Calculated properties

Formula & Functional & Remark & Result \\
\hline
intralayer interstitial Pd in free-standing monolayer MoSe2 (2H phase) & HSE06 & the same atoms are lower as another defect; a hybrid suits the metal reservoir poorly; not checked against measurements & E^f[D^0] with fcc Pd as the Pd reservoir 4.82 eV \\
Hf on Mo's site beside O on S's site in free-standing monolayer 2H-MoS2 & rev-vdW-DF2 & not checked against measurements & formation energy when neutral (from hcp Hf, O2 gas, bcc Mo and α-S) -2.08 eV \\
Sc-for-Se substitution in a freestanding 2H-phase WSe2 monolayer & rev-vdW-DF2 & a lower bound, as the guest's own compounds aren't counted; not checked against measurements & neutral defect formation energy under W-rich conditions, with μ_Sc referenced to hcp Sc 1.38 eV; neutral defect formation energy under Se-rich conditions, with μ_Sc referenced to hcp Sc 2.12 eV \\